Calculated properties

r²SCAN run on Ti3PtO (space group I4/mcm) finished: magnetisation = 0.18 T, spin polarisation at Fermi level = 37 %
r²SCAN run on W3Co20B6 (space group Fm-3m) finished: magnetisation = 0.84 T, spin polarisation at Fermi level = -44 %
HSE run on BaMn(BO3)2 (space group R-3) finished: sizes of the largest moments within atomic spheres (Mn) = 2.65 μB
r²SCAN run on Ca6Si2ON (space group Fm-3m) finished: plasma frequency = 2.76 eV, rms Fermi velocity = 3.52 ×10⁵ m/s, resistivity times mean free path = 26.2 ×10⁻¹⁶ Ω m²
HSE run on Rb2Si3B2O10 (space group Fdd2) finished: calculated band gap = 7.31 eV
r2SCAN+rVV10 run on Tl5I4Cl (space group I4) finished: volume = 39.8 Å³ per atom
r²SCAN run on Gd8Sn3O8 (space group C2/m) finished: states at the Fermi level per eV per atom of its element (Gd 5d) = 0.044, states at the Fermi level per eV per atom of its element (Gd 4f) = 0.007, states at the Fermi level per eV per atom of its element (Sn 5s) = 0.014, states at the Fermi level per eV per atom of its element (Sn 5p) = 0.17, states at the Fermi level per eV per atom of its element (O 2p) = 0.006
r²SCAN run on VCoPd (space group C2/m) finished: mean Bader charge (V) = 1.11 e, mean Bader charge (Co) = -0.39 e, mean Bader charge (Pd) = -0.72 e
r2SCAN+rVV10 run on Na3LiU2Te6 (space group C2/m) finished: electron density of states mass = 6.1 m_e, effective density of conduction states at 300 K = 3.8e+20 per cm³, distance to the next conduction band of its spin = 0.00 eV, hole mass = 6.8 m_e, hole density of states mass = 7.4 m_e, effective density of valence states at 300 K = 5e+20 per cm³
r²SCAN run on Fe3Ni3Pt2 (space group Pmmm) finished: log moment slope with log volume = 0.51, hydrostatic bulk modulus = 209 GPa
r²SCAN run on MnPt2Sn4 (space group R-3m) finished: field gradient Vzz (Mn) = -7.04 ×10²¹ V/m², field gradient's asymmetry (Mn) = 0.00, quadrupole coupling size (Mn) = 56.2 MHz, highest NQR line (Mn) = 16.9 MHz
r²SCAN run on Sc4ZnSnO (space group Cmcm) finished: volume = 19.4 Å³ per atom
r²SCAN run on GeAs2O4 (space group P21/c) finished: distance to the next valence band = 0.00 eV
r²SCAN run on Y4Ir3Ag (space group P4/mmm) finished: magnetic moment = 0.00 μB per atom
r2SCAN+rVV10 run on LiAuThTe3 (space group Cmcm) finished: quadrupole coupling size (Th) = 513 MHz, highest NQR line (Th) = 142 MHz
HSE run on CrTeS4 (space group P2/m) finished: calculated band gap = 0.11 eV
r²SCAN run on Zn2Ga4Al3 (space group P3m1) finished: absorption of a small sphere in water (400 to 700 nm) = 1.5 μm²/μm³, absorption of a small sphere in water (700 to 1350 nm) = 0.40 μm²/μm³
r²SCAN run on MgPd6In3 (space group P21/m) finished: resistivity times mean free path along worst axis = 21.6 ×10⁻¹⁶ Ω m²
r²SCAN run on Sc6PtAs2S3 (space group C2/m) finished: permittivity at 633 nm (ε1) = 3.0, permittivity at 633 nm (ε2) = 7.6
r2SCAN+U run on SrWF6 (space group R-3) finished: magnetic moment = 0.25 μB per atom
r²SCAN run on Zr4Ru3Zn (space group Pmmm) finished: width of hyperbolic range = 0.00 eV, mean interband ε2 from 800 to 2500 nm = 33
r²SCAN run on CaLaAu2 (space group Amm2) finished: interband ε2 (3 eV) = 5.9, interband ε2 (5 eV) = 5.9
r²SCAN run on BaZn2AlSi (space group I4mm) finished: reflectance (450 nm) = 55 %, reflectance (550 nm) = 51 %, reflectance (633 nm) = 47 %, reflectance (650 nm) = 46 %
r²SCAN run on calcium tellurite (CaTeO3) (space group P21/c) finished: energy above hull = 15 meV/atom, cohesive energy = 4.69 eV/atom, density = 4.19 g/cm³, formation energy with spin-orbit coupling = -2.109 eV/atom; vs measured: CaTeO3 (phase not stated): formation enthalpy = -1123 kJ/mol